DFT results

At the Boltzmann equation in r2SCAN+U, with O's mass set to 63.5 level, CuO (P4_2/mmc) (temperature: 300, mass of: O, mass: 63.5) (remark: without scattering by spins) shows a lattice thermal conductivity along b at 300 K by the Boltzmann equation in r2SCAN+U, with one element's mass changed of 41.48 W/(m K) and a lattice thermal conductivity along c at 300 K by the Boltzmann equation in r2SCAN+U, with one element's mass changed of 20.87 W/(m K).